Calculated properties

r²SCAN ΔSCF on r²SCAN+rVV10 geometries gives a Si atom (in C2H6ClSi; bonded to 2 C and Cl, and to O of the surface) of the adsorbed product of the step O-H* + SiMe3Cl → O-SiMe2Cl* + CH4 on amorphous SiO₂ surface at a coverage of 4.1 OH per nm² (θ = 0.69 nm⁻²) (remark: not checked against measurements; one small patch, and a learned potential made the glass; the surface is metastable, as it has a lower form; the product may have lower forms) a core-level Si 2p3/2 binding-energy shift (relative to Si bonded to 3 C and Cl in gaseous SiMe3Cl) of 0.92 eV, an initial-state part of the Si 2p3/2 shift (relative to Si bonded to 3 C and Cl in gaseous SiMe3Cl) of 1.40 eV and a final-state (screening) part of the Si 2p3/2 shift (relative to Si bonded to 3 C and Cl in gaseous SiMe3Cl) of -0.48 eV.